First-principles data

free pair of neutral zinc and lanthanum atoms, lowest state identified, spin-unrestricted SCF
functional: scalar-relativistic Hartree-Fock
remark: unlike r2SCAN's
net number of unpaired spins (0.4 Å apart): 3
net number of unpaired spins (0.7 Å apart): 5
net number of unpaired spins (0.9 Å apart): 3
net number of unpaired spins (1.2 Å apart): 3
net number of unpaired spins (1.3 Å apart): 3
net number of unpaired spins (1.4 Å apart): 3

fluorinated hexagonal wurtzite (P6_3mc) ZnO(10-10) with 11.9 F/nm², ligand transfer F* + Si(CH3)3(NMe2) → NMe2* + SiF(CH3)3, which hands NMe2 to a top Zn atom (originally bonded to 4 F and 1 O), 1.34 nm² slab cell
functional: r2SCAN+rVV10
remark: the surface is metastable, as it has a lower form
N-Zn distance at the transition state (a bond that the reaction forms): 1.93 Å
Si-F distance at the transition state (a bond that the reaction forms): 1.75 Å
Si-N distance at the transition state (a bond that the reaction breaks): 2.26 Å
F-Zn distance at the transition state (a bond that the reaction breaks, shorter of two): 1.99 Å
F-Zn distance at the transition state (a bond that the reaction breaks, longer of two): 2.61 Å
lower bound on the transition state's imaginary frequency: 39 cm-1

monoclinic HfO2 [P21/c], Ti on Hf's site, charge +1, spin 1/2, about C1 symmetry, nucleus: O with 3 Hf at 2.03 to 2.18 Å, 2.76 Å from the atom with the most spin
functional: HSE06 hybrid DFT
principal ¹⁷O hyperfine value (smallest in size): -0.11 MHz
principal ¹⁷O hyperfine value (middle in size): -0.52 MHz
principal ¹⁷O hyperfine value (largest in size): -21.1 MHz
core-polarization part of the isotropic ¹⁷O hyperfine coupling: 5.76 MHz

wurtzite AlN with Y on 16.7% of the cation sites, (0001) film at +3% biaxial strain, one quasi-random Al40Y8N48 cell
functional: r2SCAN+rVV10
remark: not checked against measurements
static permittivity perpendicular to c (at fixed strain): 9.74
static permittivity along c (at fixed strain): 12.20

layered hexagonal AlN doped with 4.17 cat% Gd, held flat, cell and ions relaxed to zero stress, single Al46Gd2N48 SQS cell
functional: r2SCAN+rVV10
mean Bader charge of Al: 2.52 e
mean Bader charge of Gd: 1.84 e
mean Bader charge of N: -2.49 e

2H-MoSe2 (P63/mmc) substitutionally doped with rhenium to 5.0×10²⁰ cm⁻³ (3.12% of the molybdenum sites), non-SOC calculation, bulk layered phase, ordered array of charge-neutral dopants, undoped lattice constants from r2SCAN+rVV10
functional: TASK on r2SCAN+rVV10 geometries
remark: not checked against measurements; its carriers are neither clearly free nor bound
band velocity relative to the undoped band's (corrected for the array's band folding, conduction band, at the level that one electron per dopant would reach): 0.98
spectral weight kept by the unfolded band (conduction band, at the level that one electron per dopant would reach): 73 %
share of the band on Re (conduction band, at the level that one electron per dopant would reach): 10 %
share of the band on the replaced atom before doping (conduction band, at the level that one electron per dopant would reach): 2.4 %

SiCl2F(a) → SiClF(a) + Cl(a) on the Si-terminated (112) face of the tetragonal polymorph of WSi2
functional: r2SCAN+rVV10//rev-vdW-DF2
remark: the same calculation in rev-vdW-DF2 missed its lab check; the saddle has no imaginary mode on a rigid slab; the surface itself rearranges
activation barrier from the adsorbed reactant: 0.13 eV

reaction AsH(CF3)(g) + e⁻ → As(CF3)⁺(g, rearranged) + H⁻(g) + e⁻
functional: CCSD(T)//ωB97X-D3(BJ)
remark: not checked against measurements
thermochemical threshold energy at 0 K: 10.91 eV

am-InGaZnO4, O atom (bonded to 3 In; 3.96 Å from the defect) at interstitial H (charge -1; as a hydroxyl; nearest metals Zn at 2.3 Å, Ga at 2.3 Å, In at 2.6 Å, Ga at 2.7 Å and Ga at 3.2 Å)
functional: r2SCAN meta-GGA
remark: not checked against measurements; a learned potential made the glass; it may ionize in a larger cell; metals trap two of the electrons, and in HSE06 such forms are almost never as stable as charge +1; includes a lasting rearrangement of the glass; without the cell's charged background, about 0.2 eV higher per unit of positive charge; with the core hole its sign may differ
initial-state O 1s binding-energy shift (relative to its element's mean in the defect-free film): -0.63 eV
initial-state O 1s binding-energy shift (relative to the same atom without the defect): -0.11 eV

BaPt2Ga2 [P21/c], r2SCAN structure, axes b < c < a
functional: PBEsol + Boltzmann transport with a constant mean free path
remark: not checked against measurements
transverse orbital magnetoresistance Δρ/ρ (averaged over three axes, with field times mean free path at 100 T nm): 3.2 %
transverse orbital magnetoresistance Δρ/ρ (averaged over three axes, with field times mean free path at 1000 T nm): 80 %
longitudinal orbital magnetoresistance Δρ/ρ (averaged over three axes, with field times mean free path at 100 T nm): 1.5 %
longitudinal orbital magnetoresistance Δρ/ρ (averaged over three axes, with field times mean free path at 1000 T nm): 28 %

the gas-phase dissociation SnH2(OMe2) → SnH2 + Me2O
functional: PBE0-D3(BJ)//ωB97X-D3(BJ)
remark: not checked against measurements
bond dissociation energy at 0 K: 0.62 eV

the gas-phase dissociative electron attachment e⁻ + GeH3F → GeH3⁻ + F
functional: B2GP-PLYP-D3(BJ)//ωB97X-D3(BJ)
remark: not checked against measurements
thermochemical threshold energy at 0 K: 3.83 eV

amorphous oxide with a metal composition of In:Ga:Zn = 3:1:2, In atom (with a share of the trapped electrons; neighbours O at 2.09, 2.23 and 2.27 Å; nearest metal In at 2.90 Å; 3.72 Å from the defect) at interstitial H (charge -1; as a hydroxyl; nearest metals Zn at 2.3 Å, Ga at 2.4 Å, Zn at 2.7 Å, In at 2.8 Å and Ga at 2.8 Å)
functional: r2SCAN ΔSCF
remark: not checked against measurements; a learned potential made the glass; it may ionize in a larger cell; metals trap two of the electrons, and in HSE06 such forms are almost never as stable as charge +1; includes a lasting rearrangement of the glass; without the cell's charged background, about 0.2 eV higher per unit of positive charge
core-level In 3d binding-energy shift (relative to its element's mean in the defect-free film): -0.38 eV

AsH2⁻ + O dissociation channel of electron attachment to an isolated As(O)H2 molecule
functional: B2GP-PLYP-D3(BJ)//ωB97X-D3(BJ)
remark: not checked against measurements
thermochemical threshold energy at 0 K: 2.04 eV

the gas-phase dissociative electron attachment e⁻ + GaH(OEt) → Ga(OEt) + H⁻
functional: r2SCAN-D4//ωB97X-D3(BJ)
remark: not checked against measurements
thermochemical threshold energy at 0 K: 0.52 eV

the reaction CHC* → CH* + C* on Al/Sc-terminated Al3Sc(111)
functional: harmonic transition-state theory on optB88-vdW//rev-vdW-DF2
remark: the same calculation in rev-vdW-DF2 missed its lab check on barriers
log10 of the forward rate constant in s⁻¹ (200 °C): 2.4
log10 of the forward rate constant in s⁻¹ (300 °C): 4.3
log10 of the forward rate constant in s⁻¹ (400 °C): 5.7